DFT results

W(C6H6)2 adsorbed on Si-terminated tetragonal WSi2(112) by detailed balance with unit sticking on r2SCAN+rVV10//rev-vdW-DF2 (remark: the same calculation in rev-vdW-DF2 missed its lab check on binding energies) => log₁₀ of the desorption rate coefficient in s⁻¹ at 200 °C 3.8
CH₃CHCHN(CH₃)CH₃ on a NiSi(010) surface terminated by both Ni and Si atoms (indexed with b < a < c) by detailed balance with unit sticking on r2SCAN+rVV10//rev-vdW-DF2 (remark: the same calculation in rev-vdW-DF2 missed its lab check on binding energies) => log₁₀ of the desorption rate coefficient in s⁻¹ at 200 °C -5.0, log₁₀ of the desorption rate coefficient in s⁻¹ at 300 °C -0.7, log₁₀ of the desorption rate coefficient in s⁻¹ at 400 °C 2.3
Al(N(CH₃)₂)(C₂H₅)₂ on Al-terminated D0_23 ZrAl₃(110) by detailed balance with unit sticking on optB88-vdW//rev-vdW-DF2 (remark: the same calculation in rev-vdW-DF2 missed its lab check on binding energies; some starts fell apart, so it may be short-lived) => log₁₀ of the desorption rate coefficient in s⁻¹ at 200 °C -2.3, log₁₀ of the desorption rate coefficient in s⁻¹ at 300 °C 1.5, log₁₀ of the desorption rate coefficient in s⁻¹ at 400 °C 4.2
CH₃OH adsorbed on θ-CuAl₂(101) (Al/Cu-terminated) by detailed balance with unit sticking on r2SCAN+rVV10//rev-vdW-DF2 (remark: the same calculation in rev-vdW-DF2 missed its lab check on binding energies) => log₁₀ of the desorption rate coefficient in s⁻¹ at 200 °C 7.8, log₁₀ of the desorption rate coefficient in s⁻¹ at 300 °C 9.1, log₁₀ of the desorption rate coefficient in s⁻¹ at 400 °C 10.1
Al(CH3)2Cl adsorbed on Al-terminated NiAl(100) by detailed balance with unit sticking on rev-vdW-DF2 (remark: this method missed its lab check on binding energies) => log₁₀ of the desorption rate coefficient in s⁻¹ at 200 °C -2.6, log₁₀ of the desorption rate coefficient in s⁻¹ at 300 °C 0.9, log₁₀ of the desorption rate coefficient in s⁻¹ at 400 °C 3.4
AlCl₃ on Al-terminated Ni₂Al₃(101̄1) by detailed balance with unit sticking on optB88-vdW//rev-vdW-DF2 (remark: the same calculation in rev-vdW-DF2 missed its lab check on binding energies) => log₁₀ of the desorption rate coefficient in s⁻¹ at 200 °C -11.0, log₁₀ of the desorption rate coefficient in s⁻¹ at 300 °C -6.3, log₁₀ of the desorption rate coefficient in s⁻¹ at 400 °C -3.0
SiFI₃* on Si-terminated ZrSi₂(021) (c < a < b) by detailed balance with unit sticking on r2SCAN+rVV10//rev-vdW-DF2 (remark: the same calculation in rev-vdW-DF2 missed its lab check on binding energies; some starts fell apart, so it may be short-lived) => log₁₀ of the desorption rate coefficient in s⁻¹ at 200 °C 10.1, log₁₀ of the desorption rate coefficient in s⁻¹ at 300 °C 11.2, log₁₀ of the desorption rate coefficient in s⁻¹ at 400 °C 12.0
Al(CH₃)Cl₂(ads) on Rh(100) by detailed balance with unit sticking on optB88-vdW//rev-vdW-DF2 (remark: the same calculation in rev-vdW-DF2 missed its lab check on binding energies; some starts fell apart, so it may be short-lived) => log₁₀ of the desorption rate coefficient in s⁻¹ at 200 °C -6.9, log₁₀ of the desorption rate coefficient in s⁻¹ at 300 °C -2.8, log₁₀ of the desorption rate coefficient in s⁻¹ at 400 °C 0.1